DFT results

At the PET-OMAD-S (machine-learned potential) level, PtRhCuAl3 (space group Pmm2) (remark: without LO-TO splitting) shows a highest optical phonon frequency at Γ of 373 cm-1.